optB88-vdW//r2SCAN+rVV10 gives trichloro(cyclopentadienyl)hafnium adsorbed on a full inhibitor layer of aniline (bound by aniline → C6H6N* + ½ H2; 5.4 per nm²) on clean (111) surface of copper (slab cell with a surface area of 1.48 nm²) (remark: not checked against measurements) an adsorption energy for molecular (undissociated) adsorption, negative if favourable of -0.60 eV.